Simulation summary

formula & space group & system & theory & remark & result \\
\hline
Ba$_2$AuSb & #38 & - & r2SCAN & - & density of electronic states g(E) within roughly 0.2 eV on either side of the Fermi level 0.206 states/eV per atom; avg. Fermi velocity v$_F$ 2.297 10⁵ m/s; ΔE relative to Fm$\bar{3}$m 66.87 meV atom⁻¹ \\
Nb$_6$WAl & #65 & - & TM & - & density of electronic states g(E) within roughly 0.2 eV on either side of the Fermi level 0.795 states/eV per atom \\
Ti$_3$MoIr$_2$ & #65 & - & HISS & - & density of electronic states g(E) within roughly 0.2 eV on either side of the Fermi level 0.118 states/eV per atom; arithmetic mean of the Voigt and Reuss shear moduli 142.8 GPa; E$_{VRH}$ 360.3 GPa; VRH Poisson's ratio 0.262; isotropic aggregate V$_P$ 6.138 km/s; speed of sound (shear waves, polycrystal) 3.487 km/s \\
WIr$_4$Al$_3$ & #123 & - & LDA & - & density of electronic states g(E) within roughly 0.2 eV on either side of the Fermi level 0.286 states/eV per atom \\
ScCd$_2$ & #191 & with the lattice vectors of ScZn$_2$ & HSE12s & - & density of electronic states g(E) within roughly 0.2 eV on either side of the Fermi level 0.474 states/eV per atom; avg. Fermi velocity v$_F$ 6.369 10⁵ m/s \\
TaSb$_2$N$_3$ & #123 & - & WC & - & density of electronic states g(E) within roughly 0.2 eV on either side of the Fermi level 0.540 states/eV per atom \\
LaYGaAl & F-43m & - & PBEsol+SOC & - & density of electronic states g(E) within roughly 0.2 eV on either side of the Fermi level 0.429 states/eV per atom; avg. Fermi velocity v$_F$ 4.726 10⁵ m/s \\
WMo & #227 & - & LDA (VWN) & - & density of electronic states g(E) within roughly 0.2 eV on either side of the Fermi level 0.565 states/eV per atom \\
CaAu$_2$AgZn$_2$ & #164 & -2% (0001) biaxial strain & HSE06 & - & density of electronic states g(E) within roughly 0.2 eV on either side of the Fermi level 0.329 states/eV per atom; elastic strain energy 8.547 meV atom⁻¹; mean in-plane normal stress in the tension-positive convention -3.631 GPa \\
As$_2$O$_2$Se & #139 & - & BEEF-vdW & - & density of electronic states g(E) within roughly 0.2 eV on either side of the Fermi level 0.068 states/eV per atom \\
Co2Si & Fm-3m & -1% biaxial strain in the (001) plane & r2SCAN & - & density of electronic states g(E) within roughly 0.2 eV on either side of the Fermi level 1.226 states/eV per atom; avg. Fermi velocity v$_F$ 3.205 10⁵ m/s; spin polarization P close to the Fermi level -55.94 %; highest spin magnetic moment among all atomic sites 0.446 Bohr magnetons; elastic strain energy 1.984 meV atom⁻¹; mean in-plane normal stress in the tension-positive convention -2.771 GPa \\
Ta$_4$Mo$_3$ & #191 & with the lattice vectors of Ta$_4$Cr$_3$ & r2SCAN & - & density of electronic states g(E) within roughly 0.2 eV on either side of the Fermi level 0.872 states/eV per atom \\
TiWRuAl3 & Amm2 & - & r²SCAN+SOC & - & density of electronic states g(E) within roughly 0.2 eV on either side of the Fermi level 0.440 states/eV per atom \\
ZrMoS$_4$ & #6 & +1.5% (001) biaxial strain & r²SCAN+D3(BJ) & - & density of electronic states g(E) within roughly 0.2 eV on either side of the Fermi level 0.597 states/eV per atom; elastic strain energy 6.102 meV atom⁻¹; mean in-plane normal stress in the tension-positive convention 3.158 GPa \\
Ag$_2$CuSiTe$_4$ & #121 & +3% uniaxial strain parallel to [001] & HSE06 & - & density of electronic states g(E) within roughly 0.2 eV on either side of the Fermi level 0.386 states/eV per atom; elastic strain energy 2.412 meV atom⁻¹; uniaxial stress (tension positive) 0.982 GPa \\
TiAlO3 & R-3, #148 & - & SOGGA & - & density of electronic states g(E) within roughly 0.2 eV on either side of the Fermi level 0.384 states/eV per atom; spin polarization P close to the Fermi level 97.07 %; highest spin magnetic moment among all atomic sites 0.825 Bohr magnetons \\
Zr$_2$Ni$_2$Sn & #65 & - & r²SCAN+SOC & - & density of electronic states g(E) within roughly 0.2 eV on either side of the Fermi level 0.577 states/eV per atom \\
Hf$_2$PdIn & #123 & with the lattice vectors of Hf$_2$CuIn & rSCAN & - & density of electronic states g(E) within roughly 0.2 eV on either side of the Fermi level 0.758 states/eV per atom; avg. Fermi velocity v$_F$ 3.963 10⁵ m/s \\
Sn$_3$Ge$_5$ & #8 & +3% (001) biaxial strain & rSCAN & - & density of electronic states g(E) within roughly 0.2 eV on either side of the Fermi level 0.053 states/eV per atom \\
TiCuZnGa & Pmmm & on the lattice of TiAuZnGa & PBEsol & - & density of electronic states g(E) within roughly 0.2 eV on either side of the Fermi level 0.758 states/eV per atom; avg. Fermi velocity v$_F$ 3.548 10⁵ m/s; free-carrier plasma energy averaged over all directions 4.543 eV; ρ$_{0λ}$ averaged over transport directions 9.944 10⁻¹⁶ Ω m² \\
Ba2Au4ZnGaIn2 & C222 & - & optB88-vdW & doubtful: it relaxed to a cell whose proportions differ from the given one's by over 8% & density of electronic states g(E) within roughly 0.2 eV on either side of the Fermi level 0.565 states/eV per atom \\
Ba$_2$Zn$_2$SiPb & #187 & applied [1$\bar{1}$00]–[11$\bar{2}$0] shear of +0.75% & r2SCAN & - & density of electronic states g(E) within roughly 0.2 eV on either side of the Fermi level 0.278 states/eV per atom; elastic strain energy 0.172 meV atom⁻¹; σ$_{shear}$ 0.241 GPa \\
Ti3Mo2Pt & P4/mmm & at 2 GPa & PBEsol & - & density of electronic states g(E) within roughly 0.2 eV on either side of the Fermi level 0.975 states/eV per atom \\
TaNbPd$_2$ & #123 & - & MS0 & - & density of electronic states g(E) within roughly 0.2 eV on either side of the Fermi level 0.713 states/eV per atom \\